Calculated properties

Neutral antisite Ru on the Sb sublattice (RuSb) in marcasite-type RuSb₂ (24-atom cell, Sb-rich growth conditions) was studied in DFT (PBE) (remark: doubtful: it includes the strain energy of another functional's geometry), where its formation energy equals 3.43 eV.